Calculated properties

With DFT (PBEsol), we obtain for intermetallic Zr2TiNi (space group P4/mmm) an E_f of -0.19 eV atom⁻¹. Calculations on Sr2TiGaN (space group P4/mmm) with DFT (PBEsol) (remark: without LO-TO splitting) yield a highest Γ-point phonon frequency of 381 cm⁻¹. With r2SCAN meta-GGA, we obtain for HgCdMg2S3Se (space group Pm) a lowest zone-center optical phonon frequency (negative if imaginary) of 28.33 cm⁻¹. With r2SCAN meta-GGA, we obtain for CsCl2 (cesium chloride) (space group C2/m) (in the unit cell of CsBr2) a static dielectric constant κ of 10.8. With DFT (PBEsol), we obtain for In3GaAl2As6 (space group P3m1) a second-order elastic constant C44 of 27.70 GPa, a Hill-averaged Poisson ratio of 0.282, a hardness (Vickers, empirical estimate) of 4.763 GPa, a v_L (polycrystal) of 4.565 km/s, a polycrystalline shear wave velocity of 2.514 km/s and an elastic Debye temperature θ_D of 283.6 K. With PET-OMat-S (machine-learned potential), we obtain for Ge3SeTe2 (space group P3m1) a Voigt–Reuss–Hill shear modulus of 17.16 GPa, a Young's modulus E in the Hill approximation of 43.20 GPa, a second-order elastic constant C11 of 73.20 GPa, a second-order elastic constant C12 of 22.15 GPa, a second-order elastic constant C13 of 20.93 GPa and a second-order elastic constant C33 of 27.37 GPa. With HSE06 hybrid DFT, we obtain for intermetallic SrCu2GaSn (space group Imm2) a lowest zone-center optical phonon frequency (negative if imaginary) of 63.31 cm⁻¹. Calculations on Zn2Mg4S4TeSe (space group Cm) with HSE12 yield a v_L (polycrystal) of 5.177 km/s, a polycrystalline shear wave velocity of 2.600 km/s and an elastic Debye temperature θ_D of 302.1 K.